Calculated properties

Compound; Space group; System; Functional; Remark; ω_max(Γ) [cm-1]
Ca₂CoO₃; No. 164; using the Ca₂MnO₃ cell parameters; PET-OMat-S (machine-learned potential); without LO-TO splitting; 487
IrNiCu; No. 107; pressurized to 2.5 GPa; r2SCAN meta-GGA; without LO-TO splitting; 269
BeCu₂Cl₄; No. 121; pressurized to 16 GPa; HSE03; without LO-TO splitting; 638
Rb₄Li₂BiSb; No. 38; uniaxial strain ε = +3% along [001]; r2SCAN meta-GGA; without LO-TO splitting; 415
Ag₃BiS₄; No. 121; -; PET-OMAD-S (machine-learned potential); without LO-TO splitting; 252
Cu₂InGaS₄; No. 82; +1.8% shear deformation between [001] and [110]; DFT (PBEsol); without LO-TO splitting; 340
Co₂C; No. 58; (001) plane strained biaxially by -2.25%, remaining dimensions unchanged; DFT (PBEsol); without LO-TO splitting; 764
MgZn₅S₄Se₂; No. 156; biaxial ε∥ = -1%, (0001) plane; DFT (PBEsol); without LO-TO splitting; 392
HfNb₂N; No. 129; (001) plane strained biaxially by +3%, remaining dimensions unchanged; DFT (PBEsol); without LO-TO splitting; 539
Rb₃BAs₂; No. 15; pressurized to 4.5 GPa; PET-MAD-S 1.6 (machine-learned potential); without LO-TO splitting; 1062
BeZn₃Se₄; No. 6; -; DFT (PBEsol); without LO-TO splitting; 479
TiNbRu6; P4/mmm; -; PET-OMAD-S (machine-learned potential); without LO-TO splitting; 246